Calculated properties

- wurtzite GaN (P63mc), Ir at an interstitial site, charge 0, spin 1/2, about Cs symmetry, nucleus: N with 3 Ga at 1.88 to 2.02 Å and 1 Ir at 1.99 Å, 1.99 Å from the atom with the most spin, mean of 2 alike: r2SCAN on HSE06 geometries (remark: in a test radical the isotropic part was over 25% off the all-electron value) isotropic ¹⁴N hyperfine coupling a 14.1 MHz, axial ¹⁴N hyperfine coupling b (A∥ = a + 2b) 10.3 MHz
- wurtzite AlN (P63mc), Ga on Al's site next to Ge on Al's site, charge 0, spin 1/2, about Cs symmetry, nucleus: N with 4 Al at 1.88 to 1.89 Å, 4.8 Å from the atom with the most spin: r2SCAN on HSE06 geometries (remark: this charge is never the stable one; rough, as it's sensitive to the k-mesh; in a test radical the isotropic part was over 25% off the all-electron value) isotropic ¹⁴N hyperfine coupling a 9.57 MHz, axial ¹⁴N hyperfine coupling b (A∥ = a + 2b) 0.35 MHz